Computed values

aqueous-phase hydrolytic Si–Br bond scission facilitated by HF in the SiH(SiH₃)₂–Br cluster representing a halogen-etched Si surface, with 3 extra explicit water molecules and 1 M etchant, via a direct route with no adduct, other than the lowest route identified
functional: ωB97M-V/SMD//B3LYP-D4
remark: this method missed its lab check
maximum Gibbs energy rise from the reactants or any minimum to a later transition state at 25 °C: 50.0 kJ mol⁻¹

a-InGaZnO₄ (low density, 5.53 g/cc), In atom (with a share of the trapped electrons; neighbours O at 2.08, 2.16, 2.38 and 2.40 Å; nearest metal Ga at 2.76 Å; 1.81 Å from the defect) at an O vacancy (charge 0; the missing O was bonded to 2 In and 2 Ga; nearest metals Ga at 1.7 Å, In at 1.8 Å, In at 2.4 Å, Ga at 2.5 Å and In at 3.3 Å)
functional: r2SCAN meta-GGA
remark: not checked against measurements; a learned potential made the glass; with the core hole its sign may differ
initial-state indium 1s core-electron binding energy minus its mean value in the film without defects: 0.25 eV
In 1s BE shift (initial state only, same atom, defective minus pristine): -0.17 eV

fcc Cu Σ3(112)[11̄0] symmetrical tilt grain boundary with S solute, solute coverage of one atom per 0.63 nm²
functional: r2SCAN meta-GGA
remark: only its sign was checked against measurements
Rice-Wang ΔW_sep per solute, no solute migration to a better surface site after cleavage (< 0 embrittling): -1.72 eV
Δ(2γ_int), solute left at its as-cleaved site: -0.44 J/m²

MoI₂ + H → MoI + HI reaction with all species adsorbed on Mo(110)
functional: harmonic transition-state theory on RPBE//rev-vdW-DF2
remark: a bond is so stretched that an adsorbate may be little more than its pieces; no saddle, and the path may rise further
log10 of the forward rate constant in site⁻¹ s⁻¹ at 200 °C and unit coverages: -10.5
log10 of the forward rate constant in site⁻¹ s⁻¹ at 300 °C and unit coverages: -6.2
log10 of the forward rate constant in site⁻¹ s⁻¹ at 400 °C and unit coverages: -3.2

gaseous HfI3⁺, singlet, cation of: hafnium triiodide
functional: ωB97X-D3(BJ)
ω_harm (mode 1 of 6, numbered by increasing wavenumber): 42 cm⁻¹
ω_harm (mode 2 of 6, numbered by increasing wavenumber): 52 cm⁻¹
ω_harm (mode 3 of 6, numbered by increasing wavenumber): 54 cm⁻¹
ω_harm (mode 4 of 6, numbered by increasing wavenumber): 217 cm⁻¹
ω_harm (mode 5 of 6, numbered by increasing wavenumber): 264 cm⁻¹
ω_harm (mode 6 of 6, numbered by increasing wavenumber): 265 cm⁻¹

aqueous conversion of [Ta(O2)(OH)4(H2O)]⁻ (distorted pentagonal bipyramidal, singlet, ligand bound by 2 O) to [TaO(O2)(OH)2(H2O)]⁻ (octahedral, singlet, ligand bound by 2 O), balanced by liquid water; ligand, in any protonation state: peroxide
functional: ωB97M-V/SMD//B3LYP-D4 with no outer waters
remark: not checked against measurements
Gibbs energy change under standard-state conditions at 25 °C: 10.4 kJ mol⁻¹

gaseous SnMe(OMe)2⁻, singlet, anion of: dimethoxo(methyl)tin
functional: ωB97X-D3(BJ)
centre-to-ligand Sn–C distance: 2.213 Å
centre-to-ligand Sn–O distance: 2.071 Å
smallest ∠(C–Sn–O): 90 °
largest ∠C–Sn–O: 96 °
O–Sn–O angle: 94 °

gas-phase dissociative electron attachment e⁻ + ZrF4(OMe2) → ZrF4⁻ + Me2O
functional: ωB97M-V//ωB97X-D3(BJ)
remark: not checked against measurements
thermochemical reaction threshold ΔE(0 K): 0.32 eV